3C-SiC; PBE+D3(BJ); energy relative to the P63mc structure: 0.43 meV/atom